PET-OMat-S (machine-learned potential) predicts that AlIn2AsSb2 (#119) (+1.5% isotropic strain within the (001) plane) has an energy difference ΔE with respect to the unstrained lattice of 2.782 meV/atom and a ⟨σ∥⟩ (tension positive) of 0.925 GPa. optB86b-vdW predicts that YSeF (#62) (remark: doubtful: it includes the strain energy of another functional's geometry) has a ΔHf of -2.98 eV/atom. PBEsol predicts that Ru5CoTa2 (#139) (6 GPa) has a lowest optical phonon frequency at Γ (imaginary shown as negative) of 70.30 cm-1. PET-OMat-S+D3(BJ) (machine-learned potential) gives ScCsS2 (#164) (remark: without LO-TO splitting) a top zone-centre optical mode of 325 cm-1. WC predicts that Ni6Pt2PdMn3 (#12) (remark: doubtful: it includes the strain energy of another functional's geometry) has a mixing enthalpy with respect to P4/mmm MnPtNi2 and P4/mmm MnPdNi2 of -2.116 meV/atom. HSE06 gives Al2Zn2MgO6 (#160) a theoretical lowest direct band-gap energy E_dir of 4.062 eV. rVV10 gives 1T-ZrS2 (P-3m1) a lowest optical phonon frequency at Γ (imaginary shown as negative) of 142.2 cm-1, an average κL at 300 K of 10.07 W m-1 K-1, a κL (⊥ c, 300 K) of 13.34 W m-1 K-1 and a direction-averaged lattice contribution to the thermal conductivity at 300 K with every element isotopically pure of 10.22 W m-1 K-1. Experiment gives ZrS2 (P-3m1) a thermal conductivity of 2.22 W/(m K). SevenNet-0 (machine-learned potential) predicts that BiAu3Se4 (#121) (remark: doubtful: it relaxed to a cell whose proportions differ from the given one's by over 8%) has a frequency of the highest optical mode at Γ in the computed cell of 145.6 cm-1. AM05 gives FeLa3Ge (#99) a ΔHf of -0.22 eV/atom. MACE-MPA-0 (machine-learned potential) gives FeMn (#65) a volume per atom of 10.7 Å³ per atom. HSE06 gives IrB2 (#59) a mean density of states in a window of roughly ±0.4 eV centred on EF of 0.215 states/eV per atom. PET-OMAD-S (machine-learned potential) predicts that Y3La (#221) has a transverse elastic wave velocity in the polycrystal of 1.663 km s⁻¹ and a Debye temperature (elastic) of 174.5 K. PET-OMAD-S (machine-learned potential) predicts that La3PAs2 (#71) has a lowest optical phonon frequency at Γ (imaginary shown as negative) of 65.08 cm-1. HSE06 gives ordered YP0.75Sb0.25 (#65) (in the Y4As3Sb lattice) a theoretical energy band gap of 0.00 eV. HSE06 predicts that L12 Ni3Au has a net spin moment of 0.62 Bohr magnetons per atom. As measured, Ni0.75Au0.25 (alloy, Fm-3m) has a saturation moment per atom of 0.32 μB (quenched solid solution, from saturation magnetisation extrapolated to 0 K). PET-OMat-S (machine-learned potential) predicts that chalcopyrite InLiTe2 has a volume per atom of 34.1 Å³ per atom.